1. a-InGaZnO (In:Ga:Zn = 1:3:6), Zn atom (bonded to 4 O; 3.58 Å from the defect) at interstitial H (charge -1; as a hydroxyl; nearest metals Ga at 2.4 Å, Zn at 2.5 Å, Zn at 2.6 Å, Zn at 2.7 Å and Ga at 2.9 Å): HSE06 on r2SCAN geometries (remark: such values missed their lab check; a learned potential made the glass; metals trap two of the electrons, and in HSE06 such forms are almost never as stable as charge +1; includes a lasting rearrangement of the glass) QCC C_Q for Zn-67 -22.8 MHz
2. amorphous InGaZnO4 of low density (4.75 g/cm³), Zn atom (bonded to 4 O at 1.95 to 2.04 Å), defect-free, quenched sample 2: r2SCAN with semicore states (remark: such values missed their lab check; a learned potential made the glass) QCC C_Q for Zn-67 -18.9 MHz
3. a-InGaZnO (In:Ga:Zn = 5:1:6), Zn atom (bonded to 4 O; 3.87 Å from the defect) at an O vacancy holding one H (charge +1; as H on metal; the missing O was bonded to 2 In and 2 Zn; nearest metals Zn at 2.2 Å, In at 2.2 Å, Zn at 2.6 Å, Zn at 2.6 Å and In at 2.7 Å): LAK on r2SCAN geometries (remark: such values missed their lab check; a learned potential made the glass) QCC C_Q for Zn-67 -12.5 MHz
4. amorphous In-Ga-Zn oxide (In:Ga:Zn = 1:3:2), Zn atom (bonded to 5 O at 1.93 to 2.47 Å), defect-free, quenched sample 3: LAK on r2SCAN geometries (remark: such values missed their lab check; a learned potential made the glass) QCC C_Q for Zn-67 22.1 MHz
5. a-InGaZnO (In:Ga:Zn = 2:1:1), Zn atom (bonded to 4 O; 3.92 Å from the defect) at an O vacancy (charge +2; the missing O was bonded to 4 In; nearest metals In at 2.1 Å, In at 2.2 Å, In at 2.6 Å, In at 2.9 Å and In at 3.5 Å): r2SCAN (remark: such values missed their lab check; a learned potential made the glass) QCC C_Q for Zn-67 20.2 MHz, asymmetry parameter of the nuclear quadrupole interaction 0.78
6. non-crystalline Ga-Zn oxide of metal composition Ga:Zn = 1:5, Zn atom (bonded to 3 O and 1 H; to 3 O without the defect; 1.95 Å from the defect) at interstitial H (charge -1; as H on metal; nearest metals Zn at 1.6 Å, Zn at 1.8 Å, Zn at 1.9 Å, Zn at 3.3 Å and Zn at 3.4 Å): r2SCAN (remark: such values missed their lab check; a learned potential made the glass; usually not the lowest form at this charge) QCC C_Q for Zn-67 38.2 MHz, asymmetry parameter of the nuclear quadrupole interaction 0.45
7. a-InGaZnO (In:Ga:Zn = 5:1:3), Zn atom (bonded to 4 O; 3.64 Å from the defect) at an O vacancy holding one H (charge -1; as H on metal; the missing O was bonded to 3 In and 1 Zn; nearest metals In at 1.9 Å, Zn at 2.3 Å, In at 2.3 Å, In at 2.5 Å and In at 3.7 Å): HSE06 on r2SCAN geometries (remark: such values missed their lab check; a learned potential made the glass; it may ionize in a larger cell; metals trap two of the electrons, and in HSE06 such forms are almost never as stable as charge +1) QCC C_Q for Zn-67 21.5 MHz
8. amorphous In-Ga-Zn oxide (In:Ga:Zn = 1:1:2), Zn atom (bonded to 3 O; 3.47 Å from the defect) at an O vacancy (charge 0; the missing O was bonded to 1 In, 1 Ga and 2 Zn; nearest metals In at 1.5 Å, Zn at 2.2 Å, Zn at 2.3 Å, Ga at 2.7 Å and Zn at 3.5 Å): r2SCAN (remark: such values missed their lab check; a learned potential made the glass) QCC C_Q for Zn-67 50.3 MHz, asymmetry parameter of the nuclear quadrupole interaction 0.58
9. non-crystalline Ga-Zn oxide of metal composition Ga:Zn = 1:2, Zn atom (bonded to 5 O; 3.68 Å from the defect) at interstitial H (charge +1; as a hydroxyl; nearest metals Ga at 2.4 Å, Zn at 2.5 Å, Zn at 2.5 Å, Zn at 2.6 Å and Zn at 2.8 Å): LAK on r2SCAN geometries (remark: such values missed their lab check; a learned potential made the glass; includes a lasting rearrangement of the glass) QCC C_Q for Zn-67 -19.6 MHz
10. a-InGaZnO (In:Ga:Zn = 3:1:2), Zn atom (bonded to 4 O; 3.82 Å from the defect) at an O vacancy holding one H (charge -1; as H on metal; the missing O was bonded to 2 In, 1 Ga and 1 Zn; nearest metals Zn at 1.9 Å, Ga at 2.0 Å, In at 2.1 Å, In at 2.4 Å and Ga at 3.4 Å): HSE06 on r2SCAN geometries (remark: such values missed their lab check; a learned potential made the glass; it may ionize in a larger cell; metals trap two of the electrons, and in HSE06 such forms are almost never as stable as charge +1) QCC C_Q for Zn-67 -20.8 MHz
11. a-InGaZnO (In:Ga:Zn = 2:1:3), Zn atom (bonded to 4 O; 3.74 Å from the defect) at an O vacancy holding one H (charge +1; as H on metal; the missing O was bonded to 1 In and 2 Zn; nearest metals Zn at 2.0 Å, Zn at 2.2 Å, In at 2.5 Å, Zn at 3.0 Å and In at 3.1 Å): r2SCAN (remark: such values missed their lab check; a learned potential made the glass) QCC C_Q for Zn-67 12.2 MHz, asymmetry parameter of the nuclear quadrupole interaction 0.80
12. amorphous In-Zn oxide (In:Zn = 2:1), Zn atom (bonded to 5 O; 3.28 Å from the defect) at an O vacancy (charge 0; the missing O was bonded to 2 In and 2 Zn; nearest metals In at 1.7 Å, Zn at 2.2 Å, In at 2.4 Å, Zn at 2.6 Å and Zn at 3.3 Å): LAK on r2SCAN geometries (remark: such values missed their lab check; a learned potential made the glass) QCC C_Q for Zn-67 18.4 MHz
13. a-InGaZnO (In:Ga:Zn = 3:1:1), Zn atom (bonded to 5 O; 3.69 Å from the defect) at an O vacancy (charge 0; the missing O was bonded to 2 In and 1 Zn; nearest metals In at 1.7 Å, Zn at 1.8 Å, In at 1.9 Å, In at 3.3 Å and Zn at 3.3 Å): LAK on r2SCAN geometries (remark: such values missed their lab check; a learned potential made the glass; it may ionize in a larger cell; includes a lasting rearrangement of the glass) QCC C_Q for Zn-67 12.8 MHz
14. non-crystalline In-Zn oxide of metal composition In:Zn = 1:3, Zn atom (bonded to 4 O; 3.55 Å from the defect) at an O vacancy holding one H (charge +1; as H on metal; the missing O was bonded to 1 In and 3 Zn; nearest metals Zn at 1.9 Å, Zn at 2.0 Å, In at 2.3 Å, Zn at 2.4 Å and Zn at 3.1 Å): LAK on r2SCAN geometries (remark: such values missed their lab check; a learned potential made the glass; the sign means little, as η is near 1) QCC C_Q for Zn-67 -21.9 MHz
15. non-crystalline In-Zn oxide of metal composition In:Zn = 1:5, Zn atom (bonded to 4 O; 3.44 Å from the defect) at an O vacancy holding one H (charge -1; as H on metal; the missing O was bonded to 4 Zn; nearest metals Zn at 1.8 Å, Zn at 1.9 Å, Zn at 2.2 Å, Zn at 2.8 Å and Zn at 3.4 Å): LAK on r2SCAN geometries (remark: such values missed their lab check; a learned potential made the glass; it may ionize in a larger cell; metals trap two of the electrons, and in HSE06 such forms are almost never as stable as charge +1) QCC C_Q for Zn-67 22.8 MHz
16. non-crystalline In-Zn oxide of metal composition In:Zn = 1:1, Zn atom (bonded to 4 O; 3.87 Å from the defect) at interstitial H (charge +1; as a hydroxyl; nearest metals Zn at 2.4 Å, In at 2.5 Å, Zn at 2.6 Å, In at 2.7 Å and Zn at 2.7 Å): r2SCAN (remark: such values missed their lab check; a learned potential made the glass; includes a lasting rearrangement of the glass) QCC C_Q for Zn-67 -13.1 MHz, asymmetry parameter of the nuclear quadrupole interaction 0.54
17. a-InGaZnO (In:Ga:Zn = 1:1:4), Zn atom (bonded to 5 O; 3.89 Å from the defect) at interstitial H (charge -1; as H on metal; nearest metals Zn at 1.6 Å, Zn at 1.8 Å, In at 2.9 Å, Zn at 3.0 Å and In at 3.3 Å): r2SCAN (remark: such values missed their lab check; a learned potential made the glass; usually not the lowest form at this charge) QCC C_Q for Zn-67 -17.4 MHz, asymmetry parameter of the nuclear quadrupole interaction 0.54
18. amorphous Ga-Zn oxide (Ga:Zn = 1:1), Zn atom (bonded to 5 O; 3.43 Å from the defect) at interstitial H (charge -1; as a hydroxyl; nearest metals Ga at 2.2 Å, Ga at 2.4 Å, Zn at 2.4 Å, Zn at 2.6 Å and Zn at 2.7 Å): LAK on r2SCAN geometries (remark: such values missed their lab check; a learned potential made the glass; metals trap two of the electrons, and in HSE06 such forms are almost never as stable as charge +1; includes a lasting rearrangement of the glass) QCC C_Q for Zn-67 12.1 MHz
19. a-InGaZnO (In:Ga:Zn = 2:1:2), Zn atom (with a share of the trapped electrons; neighbours O at 2.01, 2.14 and 2.16 Å; nearest metal In at 2.66 Å; 2.72 Å from the defect) at interstitial H (charge -1; as a hydroxyl; nearest metals Zn at 2.5 Å, In at 2.6 Å, Ga at 2.6 Å, Zn at 2.6 Å and Zn at 2.7 Å): LAK on r2SCAN geometries (remark: such values missed their lab check; a learned potential made the glass; it may ionize in a larger cell; metals trap two of the electrons, and in HSE06 such forms are almost never as stable as charge +1) QCC C_Q for Zn-67 -12.3 MHz, asymmetry parameter of the nuclear quadrupole interaction 0.54
20. amorphous In-Ga-Zn oxide (In:Ga:Zn = 1:2:1), Zn atom (bonded to 3 O; to 4 O without the defect; 2.32 Å from the defect) at an O vacancy holding one H (charge -1; as H on metal; the missing O was bonded to 1 Ga and 3 Zn; nearest metals Zn at 1.7 Å, Zn at 1.8 Å, Zn at 2.3 Å, Ga at 2.8 Å and In at 3.5 Å): HSE06 on r2SCAN geometries (remark: such values missed their lab check; a learned potential made the glass; metals trap two of the electrons, and in HSE06 such forms are almost never as stable as charge +1) QCC C_Q for Zn-67 -53.6 MHz
21. a-InGaZnO (In:Ga:Zn = 2:2:1), Zn atom (bonded to 4 O; 3.65 Å from the defect) at interstitial H (charge +1; as a hydroxyl; nearest metals In at 2.3 Å, In at 2.6 Å, In at 2.7 Å, In at 2.7 Å and Ga at 3.0 Å): LAK on r2SCAN geometries (remark: such values missed their lab check; a learned potential made the glass; includes a lasting rearrangement of the glass) QCC C_Q for Zn-67 29.2 MHz
22. a-InGaZnO (In:Ga:Zn = 4:2:3), Zn atom (bonded to 4 O; 3.91 Å from the defect) at interstitial H (charge +1; as a hydroxyl; nearest metals Zn at 2.3 Å, Zn at 2.4 Å, Zn at 2.4 Å, In at 2.5 Å and Ga at 3.0 Å): r2SCAN (remark: such values missed their lab check; a learned potential made the glass) QCC C_Q for Zn-67 -18.4 MHz, asymmetry parameter of the nuclear quadrupole interaction 0.70